Computed values

When O<sub>6</sub>RuSr<sub>2</sub>Ti (I4/m) ((001)-plane biaxial strain: -1.6%) is calculated with MACE-MPA-0 (machine-learned potential), the energy relative to the unstrained structure is 4.772 meV per atom and the direction-averaged in-plane stress σ<sub>ip</sub> (positive for tension) is -3.895 GPa.